Ge substituting for P (3-fold site) in Ca3Cu2Zn2P4 (space group P-3m1) (1-in-12 replacement) was studied in r2SCAN, where its ΔE_sub equals 1.49 eV.
Au substituting for Pt (site 2 of 3) in TaRh6Pt5 (space group Cmmm) (1-in-15 replacement) was studied in PET-OMat-S (machine-learned potential), where its ΔE_sub equals 0.84 eV.
Zn substituting for Ag (site 1 of 2) in Ag3PSe4 (space group I-42m) (1 in 12) was studied in HSE06 (remark: doubtful: it includes the strain energy of another functional's geometry), where its ΔE_sub equals 0.29 eV.
Within WC, Ta substituting for Mo (site 2 of 2) in beta-magnesium molybdate (1-in-4 replacement) (remark: doubtful: it includes the strain energy of another functional's geometry) is found to have a ΔE_sub of -0.25 eV.
Ga substituting for Zn in HgZnS2 (space group I-42d) (1 in 8) was studied in r2SCAN+rVV10, where its ΔE_sub equals 0.95 eV.
Li substituting for Sn in Cu2ZnSnSe4 (space group I-42m) (1 in 4) was studied in vdW-DF-cx (remark: doubtful: it includes the strain energy of another functional's geometry), where its ΔE_sub equals -0.01 eV.
Within r2SCAN, In substituting for Ga in La5Ga2 (space group C2/c) (1 in 8) is found to have a ΔE_sub of -0.01 eV.
Cl substituting for F in SrY2F8 (space group P4/mmm) (1-in-24 replacement) was studied in SevenNet-l3i5+D3(BJ) (machine-learned potential), where its ΔE_sub equals 2.51 eV.
P substituting for Cu in chalcopyrite CuAlSe2 (space group I-42d) (1 in 10) was studied in PBEsol, where its ΔE_sub equals 2.59 eV.
Within r2SCAN, Pb substituting for Mg (12-fold site) in SrMg6Zn4 (space group P-6m2) (1-in-18 replacement) is found to have a ΔE_sub of 0.01 eV.
Within SCAN+rVV10, Na substituting for Ni in nickel aluminate (space group I41/amd) (1-in-4 replacement) (remark: doubtful: it includes the strain energy of another functional's geometry) is found to have a ΔE_sub of -1.90 eV.
Within LDA, Cd substituting for Al in MoSi2-type Au2Al (1-in-16 replacement) (remark: doubtful: it includes the strain energy of another functional's geometry) is found to have a ΔE_sub of 1.03 eV.
Bi substituting for Sr in antiferrodistortive STO (1-in-8 replacement) was studied in TPSS (remark: doubtful: it includes the strain energy of another functional's geometry), where its ΔE_sub equals 5.39 eV.
Within r2SCAN, P substituting for N (next to 1 Ge and 3 Si) in SnGe2Si3N8 (space group R-3m) (1 in 16) is found to have a ΔE_sub of 3.16 eV.
Sr substituting for K in KGeTe3 (space group P-1) (1-in-6 replacement) was studied in rev-vdW-DF2 (remark: doubtful: it includes the strain energy of another functional's geometry), where its ΔE_sub equals -0.73 eV.
Within vdW-DF-C09, Ga substituting for Cd (site 1 of 3) in Cd3HgZnS5 (space group P1) (1-in-9 replacement) (remark: doubtful: it includes the strain energy of another functional's geometry) is found to have a ΔE_sub of 0.61 eV.
Within SCAN+rVV10, Hg substituting for Zn (site 3 of 6) in Zn6SeTe5 (space group Cm) (1 in 18) (remark: doubtful: it includes the strain energy of another functional's geometry) is found to have a ΔE_sub of 0.85 eV.
Within PBEsol, S substituting for O (5-fold site) in 6H-Ba4Ta2O9 (space group P63/m) (1-in-18 replacement) is found to have a ΔE_sub of 2.99 eV.
Within r2SCAN, Sb substituting for Si in SrRh6Ge3Si (space group P-6m2) (1-in-6 replacement) is found to have a ΔE_sub of 1.53 eV.
Vanadium substituting for Nb in lithium niobite (space group P63/mmc) (1-in-8 replacement) was studied in PET-MAD-S 1.6+D3(BJ) (machine-learned potential), where its ΔE_sub equals 0.36 eV.
Within r2SCAN, Ga substituting for Ge in CaNiGe (space group P4/nmm) (1-in-8 replacement) is found to have a ΔE_sub of 0.34 eV.
Si substituting for P (site 2 of 3) in GaAl5P6 (space group P31m) (1-in-18 replacement) was studied in HSE06 (remark: doubtful: it includes the strain energy of another functional's geometry), where its ΔE_sub equals 3.23 eV.
Si substituting for Ti in Ti3Sn (space group Pm-3m) (1 in 24) was studied in r2SCAN, where its ΔE_sub equals -0.25 eV.
Al substituting for Ga in Ti4GaSn (space group P-6m2) (1-in-6 replacement) was studied in r2SCAN+SOC (remark: doubtful: it includes the strain energy of another functional's geometry), where its ΔE_sub equals 0.25 eV.
Sr substituting for In in silver indium selenide (space group R-3m) (1-in-7 replacement) was studied in SevenNet-l3i5 (machine-learned potential), where its ΔE_sub equals -2.75 eV.
Zn substituting for Mg in Sr4Mg3 (space group Cmmm) (1-in-12 replacement) was studied in r2SCAN, where its ΔE_sub equals 0.25 eV.
Zn substituting for Al (site 4 of 6) in Ru2NiAgAl6 (space group C2) (1-in-18 replacement) was studied in PBEsol, where its ΔE_sub equals 0.76 eV.
As substituting for Mo in 3R-molybdenum disulphide (1-in-16 replacement) was studied in rVV10, where its ΔE_sub equals 5.02 eV.
Within PBEsol, Li substituting for Cd (site 1 of 5) in Cd5ZnS6 (space group Pm) (1-in-20 replacement) is found to have a ΔE_sub of 0.10 eV.
Within r2SCAN, Ag substituting for Zn in Ni6Zn2C (space group Fm-3m) (1-in-8 replacement) is found to have a ΔE_sub of 1.66 eV.
Within PBEsol, S substituting for C in Mo2GaC MAX phase (space group P63/mmc) (1-in-8 replacement) is found to have a ΔE_sub of 1.13 eV.
Within r2SCAN, Ni substituting for Mg in rock-salt MgSe (space group Fm-3m) (1 in 27) is found to have a ΔE_sub of 2.76 eV.